Hf(NMe2)4 adsorbed on bare anatase TiO2(001) (associative (non-dissociative) adsorption at 0.78 nm⁻²) was studied in ωB97M-V//r2SCAN+rVV10 (remark: not checked against measurements; the real surface's reconstruction is left out; the surface is metastable, as it has a lower form; at best metastable, as a reacted form is lower in r2SCAN+rVV10; a bond of the surface opens), where its adsorbate binding energy Eb (more negative = stronger binding) equals -4.91 eV. Within RPBE//rev-vdW-DF2, Al(CH₃CH(CH₂)CH₃)2(acac) on Al/Ru-terminated RuAl(110) (acac: acetylacetonate) (remark: the same calculation in rev-vdW-DF2 missed its lab check) is found to have an adsorption energy ΔE_ads (exothermic negative) of 0.61 eV and a formation energy (reference phases: Al(s), CH₄(g), H₂O(g), H₂(g)) of 11.53 eV. Mo(CO)₆ on bare hex-La₂O₃(0001) (associative (non-dissociative) adsorption at 0.83 nm⁻²) was studied in rev-vdW-DF2//r2SCAN+rVV10 (remark: not checked against measurements; a bond of the surface opens), where its adsorbate binding energy Eb (more negative = stronger binding) equals -0.71 eV. MoBr₄ on tetragonal MoSi₂(112), Si-terminated, precovered with N(CH₃)₂ (4.0 nm⁻²) (periodic surface cell of 1.24 square nanometres) was studied in RPBE//rev-vdW-DF2 (remark: the same calculation in rev-vdW-DF2 missed its lab check on clean surfaces; an adsorbed state may be short-lived), where its adsorption energy ΔE_ads (exothermic negative) equals 0.44 eV.